Pt substituting for Ge in Heusler FeCo2Ge (Fm-3m) (12.5% Pt) was studied in GGA-PBEsol, where its length of lattice vector a equals 5.661 angstrom, its ⟨d⟩ from the doped site to its 8 NNs equals 2.549 angstrom and its relative change in mean atomic volume equals 0.583 %.
A neutral silver vacancy in LaPd4Ag2 (No. 139) (pure-element reservoirs, 28-atom supercell) was studied in r²SCAN, where its defect formation energy equals 1.5 eV.
Within SOGGA, the (001) surface plane of BaIrAs2 (No. 63) (d_slab = 9.0 Å) (remark: doubtful: it includes the strain energy of another functional's geometry) is found to have an E_surf of 0.9 J m⁻².
The (110) surface plane of TaCuZn2 (No. 99) (d_slab = 5.9 Å) was studied in HSE, where its calculated band gap E_g equals 0.0 eV.
A ruthenium substitutional on yttrium in rock-salt YN (No. 225) (x_Ru = 25%) was studied in PBE0, where its net spin magnetisation per cell equals 1 μ_B and its maximum atom-resolved spin moment equals 0.607 μ_B.
SnSb3 (No. 25) was studied in GGA-PBEsol, where its mean density of states in a window of roughly ±0.4 eV centred on E_F equals 0.480 states/eV per atom.
A (11-20) film of InGa4Bi (about 7 Å thick, with Ge for the outermost Ga) was studied in GGA-PBEsol (remark: doubtful), where its workfunction equals 4.1 eV.
Within HSE, the (100) surface plane of LaSb2 (No. 129) (d_slab = 13.6 Å) is found to have a workfunction of 2.9 eV.
Within r²SCAN, a neutral rhodium vacancy (site 3 of 3) in SrLa2Rh9 (No. 166) (36-site supercell) is found to have an average outward displacement of the defect's nearest neighbors of -0.039 angstrom and a maximum host-atom displacement of 0.225 angstrom.
Co7Ag3 (No. 38) was studied in r²SCAN, where its length of lattice vector a equals 4.091 angstrom, its lattice parameter b equals 2.686 angstrom, its length of lattice vector c equals 24.03 angstrom, its volumetric mass density equals 9.259 g/cm³, its ⟨d_NN⟩ equals 2.470 angstrom and its average bond length from Ag to its 10 closest atoms equals 2.703 angstrom.
Cs2Ca2AsSb (No. 99) was studied in PET-OMat-S (machine-learned potential), where its atomic volume equals 41 Å³/atom.
Within MS1, a neutral selenium vacancy (4-fold site) in Cs2Li2ThSe4 (No. 12) (pure-element reservoirs, 27-atom supercell) (remark: doubtful: it includes the strain energy of another functional's geometry) is found to have a defect formation energy of 4.7 eV.
TaWN (No. 157) was studied in r²SCAN, where its atomic volume equals 13 Å³/atom.
A slab cut parallel to the (001) plane of Hf2Pd2Au (≈10-Å-thick layer with the outermost Au substituted by Cu, indices in the ordered crystal's lattice basis) was studied in r²SCAN, where its workfunction equals 4.2 eV.
Within r²SCAN, Ga5AlPSb5 (No. 1) is found to have a length of lattice vector a of 4.270 angstrom, a lattice parameter b of 7.390 angstrom and a length of lattice vector c of 11.27 angstrom.
Within rVV10, HgGeTe (No. 156) is found to have a formation enthalpy of 0.0 eV/atom.
The (11-20) surface of Ag4Cu3Al (R3m) (5.6 Å film) was studied in GGA-PBEsol (remark: doubtful: the k-mesh, or the interpolation on it, may be too coarse), where its mean density of states in a window of roughly ±0.2 eV centred on E_F equals 0.311 states/eV per atom.
Y16Sc3Al5O36 (No. 1) was studied in DD-PBE0, where its calculated band gap E_g equals 6.3 eV.
The (010) surface plane of IrIn2BiO8 (No. 65) (d_slab = 6.9 Å) was studied in GGA-PBEsol (remark: not the ground state), where its workfunction equals 6.2 eV.
Within r2SCAN+D3(BJ), Y substituting for Bi in La2BiO2 (I4/mmm) (1 in 5) is found to have a substitutional energy of 2.2 eV.
Within HSE, neutral antisite rhenium on the tungsten sublattice in W2MoReS8 (No. 44) (pure-element reservoirs, 24-atom supercell) (remark: doubtful: it includes the strain energy of another functional's geometry) is found to have a defect formation energy of 1.7 eV.
The (100) surface plane of BaMgAu2Zn (No. 119) (d_slab = 6.5 Å) was studied in r²SCAN, where its mean density of states in a window of roughly ±0.2 eV centred on E_F equals 0.404 states/eV per atom.
Within r²SCAN, Ba2EuReO6 (No. 225) (remark: not the ground state) is found to have a total magnetic moment per atom of 0.8 μB/atom.
Y3ZnAg2 (No. 164) was studied in GGA-PBEsol, where its atomic volume equals 23 Å³/atom.